ZrNbSnS6 (P3m1) by DFT-LDA -> electronic density of states near the Fermi level (within about 0.2 eV) 0.312 states/eV per atom
Na2CuSnCl6 (R3), at 0.5 GPa by HSE -> electronic density of states near the Fermi level (within about 0.2 eV) 0.176 states/eV per atom